r2SCAN+rVV10 run on gaseous (hexafluoroacetylacetonato)(vinyltrimethylsilane)copper (Cu(hfac)(vtms)), Cu atom (bonded to 2 O and 2 C), isolated molecule finished: r(Cu-O) = 1.92 Å, r(Cu-C) = 1.96 Å